| crystal | space group | case | functional | result |
|---|---|---|---|---|
| L12 Pd<sub>3</sub>V | - | spins tetrahedral | PBEsol | density of states within about 0.4 eV of the Fermi energy 1.181 states/eV per atom; largest on-site spin moment 1.250 μB; total energy difference ΔE relative to the FM-initialised state 79.73 meV per V atom |
| AlTi<sub>2</sub>Si<sub>2</sub> | Immm | - | MACE-MPA-0 (machine-learned potential) | lowest zone-centre optic mode frequency (negative when imaginary) 122.3 cm^-1 |
| CdCu<sub>2</sub>GeS<sub>3</sub>Se | Cm | - | SCAN+rVV10 | conduction-band effective mass 0.10 m₀ |
| InCuAu<sub>2</sub> | P4/mmm | - | PET-OMAD-S (machine-learned potential) | arithmetic mean of the Voigt and Reuss shear moduli 9.93 GPa; Hill Young's modulus E<sub>H</sub> 28.94 GPa; relative total energy (Pmmn phase taken as zero) 30.82 meV atom⁻¹; Poisson's ratio (Voigt–Reuss–Hill average) 0.457 |
| SrMnIrAs2 | F222 | -1.6% uniaxial strain along [001] | PBEsol | atomic volume 19.1 A^3/atom |
| In<sub>6</sub>TeSe<sub>2</sub>S<sub>3</sub> | P3m1 | -3% uniaxial strain along [11-20] | HSE06+D3 | average lateral strain 0.733 % |
| PdPtAgZn | I4/mmm | - | PBEsol | density of states within about 0.2 eV of the Fermi energy 0.348 states/eV per atom; arithmetic mean of the Voigt and Reuss shear moduli 48.07 GPa; Hill Young's modulus E<sub>H</sub> 132.2 GPa; second-order elastic constant C<sub>11</sub> 237.1 GPa; second-order elastic constant C<sub>12</sub> 119.6 GPa; second-order elastic constant C<sub>13</sub> 170.2 GPa |
| TaS<sub>2</sub> (tantalum disulfide) | R-3m | - | MS2 | density of states within about 0.2 eV of the Fermi energy 0.506 states/eV per atom; avg. Fermi velocity v<sub>F</sub> 5.249 10⁵ m/s |